Computed values

With r²SCAN, we obtain for ordered Si0.125Ge0.875 (P-4m2) a calculated band gap of 0.5 eV. Calculations on Ge3TeSSe4 (P3m1) with rev-vdW-DF2 yield a formation energy of -0.1 eV per atom. With HSE, we obtain for Ti3ZrBi2P2 (P-6m2) (P3m1 order with 23% unlike pairs) a calculated band gap of 0.0 eV. With GGA-PBEsol, we obtain for MoCoPt2 (Pmm2) (up-up-down-down antiferromagnetic order) a density of states within about 0.4 eV of the Fermi level of 1.030 states/eV per atom, a largest spin moment on one atom of 1.683 μB and an energy relative to the parallel start of 20.51 meV per Co atom. Calculations on C2N2S3 (Pnma) (at 6 GPa) with evGW0@r2SCAN yield a calculated smallest direct gap of 4.521 eV. Calculations on SrCaAu2In8 (Pmm2) with GGA-PBEsol yield a volume of 25 Å³ per atom. Calculations on IrRh6In (P4/mmm) with DFT-LDA (remark: doubtful: it includes the strain energy of another functional's geometry) yield a formation energy of -0.1 eV per atom. Calculations on cotunnite (PbCl2) (Pnma) (+0.75% shear strain between [010] and [100]) with r²SCAN yield a lowest optical phonon at the zone centre (negative if imaginary) of 24.58 cm⁻¹, a mean electronic relative permittivity of 4.554 and a long-wavelength refractive index (mean over directions) of 2.134. As measured, unstrained PbCl2 (Pnma) has an electronic permittivity of 4.5 (square of refractive index). As measured, unstrained PbCl2 (cotunnite, Pnma) has a refractive index of 2.217 (at 589 nm). With DFT-LDA, we obtain for Mg3Pd4Ga2 (P-3m1) (ε_biax = -1.2% in the (0001) plane) a density of states within about 0.2 eV of the Fermi level of 0.372 states/eV per atom. Calculations on ScB3N4 (Amm2) (Imm2 ordering) with SCAN yield a volume of 8 Å³ per atom. Calculations on HfZrVS6 (Cm) (AFM, alternating (010) planes) with HSE06+D3(BJ) yield a largest spin moment on one atom of 1.110 μB. Calculations on Sr2Ni2CP2 (C2/m) with r²SCAN yield a density of states within about 0.2 eV of the Fermi level of 0.420 states/eV per atom.